Within PET-OMat-S (machine-learned potential), Hg<sub>2</sub>BeTe<sub>3</sub> (Imm2, no. 44) is found to have a Voigt–Reuss–Hill shear modulus of 17.77 GPa and a VRH Young's modulus of 46.26 GPa.